| formula | space group | case | method | remark | CBM effective mass [mₑ] | lab value |
|---|---|---|---|---|---|---|
| cristobalite-type boron phosphate | No. 82 | at 3 GPa | mBJ | - | 0.66 | - |
| Zr2N2S | P-3m1 | +2% biaxial strain in the (0001) plane, other dimensions held | DFT (LDA) | - | 0.44 | - |
| 2H-aluminum nitride | - | -1% isotropic strain within the (0001) plane | PBE+D3(BJ) | - | 0.31 | - |
| antifluorite lithium selenide | - | - | GLLB-SC | - | 0.39 | - |
| B1 barium sulfide | - | +0.75% isotropic strain within the (111) plane | DFT-PBEsol | - | 0.42 | - |
| MgZnSe2 | P3m1 | -0.5% biaxial strain in the (0001) plane | DFT-PBE | - | 0.13 | - |
| zinc-blende BP | F-43m | - | DFT (LDA) | - | 0.31 | electron mass 0.67 m_e (zincblende, 300 K) |
| ZrSiC2 | No. 160 | - | DFT-PBEsol | - | 0.49 | - |
| RbLi3I4 | No. 221 | - | DFT-PBEsol | - | 0.31 | - |
| ScInN2 | No. 115 | - | WC | - | 0.27 | - |
| antifluorite rubidium selenide | - | - | PBE+D3 | - | 0.31 | - |
| zincblende gallium phosphide | - | at 0.5 GPa | PBE+D3 | doubtful | 0.32 | GaP (F-43m): electron mass 0.254 m_e (n-type, cyclotron mass, B along [100], pulsed-field cyclotron resonance) |